At the r²SCAN ΔSCF on r²SCAN+rVV10 geometries level, a C atom (in C12H31N4W; bonded to 3 H and N; C-N 1.45 Å; one of 2 alike) of reacted W(NtBu)2(NMe2)2 (turned into C12H31N4W (with H from the slab, on O)) on α-quartz SiO2(0001) with 9.7 geminal silanols per nm² (coverage 0.70 per nm²) (remark: not checked against measurements; other products may be lower) shows a core-level C 1s binding-energy shift (relative to C bonded to 3 H and N in gaseous W(NtBu)2(NMe2)2) of -0.29 eV, an initial-state part of the C 1s shift (relative to C bonded to 3 H and N in gaseous W(NtBu)2(NMe2)2) of 0.35 eV and a final-state (screening) part of the C 1s shift (relative to C bonded to 3 H and N in gaseous W(NtBu)2(NMe2)2) of -0.64 eV. According to r²SCAN, an O atom (bonded to 1 In, 1 Ga and 2 Zn; 2.81 Å from the defect) at an O vacancy holding one H (charge -1; as H on metal; the missing O was bonded to 1 In and 3 Zn; nearest metals In at 1.4 Å, Zn at 2.2 Å, Zn at 2.4 Å, Zn at 3.0 Å and In at 3.2 Å) in amorphous-phase InGaZnO4 (remark: not checked against measurements; a learned potential made the glass; metals trap two of the electrons, and in HSE06 such forms are almost never as stable as charge +1; includes a lasting rearrangement of the glass; without the cell's charged background, about 0.2 eV higher per unit of positive charge; with the core hole its sign may differ) has an initial-state contribution to the O 1s binding energy shift from the average over O atoms in the defect-free film of 0.18 eV and an initial-state O 1s core-level binding energy shift relative to the same atom in the defect-free structure of 0.15 eV. At the RPBE//r²SCAN+rVV10 level, the reaction Zn* + 2 HCl(g) + CO(g) → Zn vacancy holding 2 H + ZnCl2(CO)(g) at a top Zn atom (originally bonded to 3 O) on clean (10-10) facet of wurtzite-structure ZnO (1.34 nm² cell) (remark: not checked against measurements) shows an energy of the overall reaction per atom removed of -1.62 eV. At the HSE level, a B interstitial defect (B_i) in 4H-SiC (#186) (net spin 0 μB at charge +3 and 1 μB at charge +2, in a metastable form at charge +2) (remark: such energies were too low in their lab check) shows an E_opt (vertical), electron photoionization to the conduction band from charge +2 of 2.62 eV and a vertical emission energy for radiative capture of a hole by the defect in charge state +2 of 0.52 eV.